DFT results

optPBE-vdW run on FeRhCoGa(110) slab (F-43m), t_film = 4.1 Å finished: density of states within about 0.2 eV of the Fermi level = 0.868 states/eV per atom, largest spin moment on one atom = 2.963 μB
HSE06 run on RuZn3(100) slab (I4/mmm), t_film = 5.6 Å finished: density of states within about 0.2 eV of the Fermi level = 0.583 states/eV per atom
HSE12s run on ZrNbCAs(11-20) slab (P-3m1), t_film = 6.7 Å finished: density of states within about 0.2 eV of the Fermi level = 0.333 states/eV per atom
HISS+SOC run on TiTaMoIr, (110) surface slab, with a thickness of about 9 Å finished: density of states within about 0.2 eV of the Fermi level = 0.419 states/eV per atom
HSEsol run on PdZrMoSe6 (Cm) finished: density of states within about 0.2 eV of the Fermi level = 0.160 states/eV per atom
HSE06 run on AgCu7, (100) surface slab, ~7 Å thick, outermost Ag replaced by Ti finished: density of states within about 0.2 eV of the Fermi level = 0.362 states/eV per atom
PBEsol run on In2BiTe (Cmcm) finished: density of states within about 0.2 eV of the Fermi level = 0.304 states/eV per atom
BEEF-vdW run on Mo2C (Pnnm), (010) surface, 13.0 Å film finished: density of states within about 0.2 eV of the Fermi level = 0.674 states/eV per atom
LDA run on Mg2NiAg (Fm-3m) finished: density of states within about 0.2 eV of the Fermi level = 0.427 states/eV per atom, mean Fermi velocity = 8.063 10⁵ m/s
optB88-vdW run on NbWS3Se (Pm) finished: density of states within about 0.2 eV of the Fermi level = 0.451 states/eV per atom
PBEsol run on Mn4Co3Ni(100) slab (I4/mmm), t_film = 6.0 Å finished: density of states within about 0.2 eV of the Fermi level = 1.211 states/eV per atom, largest spin moment on one atom = 3.359 μB
PBEsol run on Ti2NiAu(110) slab (P4mm), t_film = 6.7 Å finished: density of states within about 0.2 eV of the Fermi level = 0.828 states/eV per atom
HSE06 run on VNi2Ge, (010) surface slab, thickness ≈ 8 Å, indices referred to the ordered cell, Co substituted for the outermost Ni finished: density of states within about 0.2 eV of the Fermi level = 0.532 states/eV per atom
r2SCAN run on Nb8Fe(010) slab (Fmmm), t_film = 4.8 Å finished: density of states within about 0.2 eV of the Fermi level = 1.051 states/eV per atom
HISS+SOC run on YAuSi (P63mc), (11-20) surface, 6.4 Å film (remark: doubtful) finished: density of states within about 0.2 eV of the Fermi level = 0.259 states/eV per atom
BEEF-vdW run on BaHg2(110) slab (Imma), t_film = 4.3 Å (remark: doubtful) finished: density of states within about 0.2 eV of the Fermi level = 0.665 states/eV per atom
r2SCAN run on Be4B(100) slab (P4/nmm), t_film = 5.0 Å finished: density of states within about 0.2 eV of the Fermi level = 0.219 states/eV per atom
PBEsol run on Ba2AgIn2(010) slab (C2/m), t_film = 5.2 Å finished: density of states within about 0.2 eV of the Fermi level = 0.854 states/eV per atom
HSE06 run on Fe2CoPt (I-4m2), (100) surface, 7.2 Å film (remark: doubtful: the cells may be in different spin or electronic states, so their differences needn't come from the stated change) finished: density of states within about 0.2 eV of the Fermi level = 0.237 states/eV per atom, spin polarisation near the Fermi level = -13.82 %, largest spin moment on one atom = 3.403 μB
PBEsol run on CrPt3(0001) slab (P63/mmc), t_film = 4.5 Å finished: density of states within about 0.2 eV of the Fermi level = 1.643 states/eV per atom, spin polarisation near the Fermi level = 35.61 %, largest spin moment on one atom = 2.796 μB
BEEF-vdW run on Mg4Rh2PtAu (R-3m) finished: density of states within about 0.2 eV of the Fermi level = 0.193 states/eV per atom
r2SCAN run on NbAu4 (I4/mmm) finished: density of states within about 0.2 eV of the Fermi level = 0.475 states/eV per atom
vdW-DF2 run on V4Mo5 (C2/m) finished: density of states within about 0.2 eV of the Fermi level = 0.640 states/eV per atom
r2SCAN+rVV10 run on LaCrAs2(11-20) slab (R-3m), t_film = 4.0 Å finished: density of states within about 0.2 eV of the Fermi level = 0.383 states/eV per atom, spin polarisation near the Fermi level = 99.75 %, largest spin moment on one atom = 3.205 μB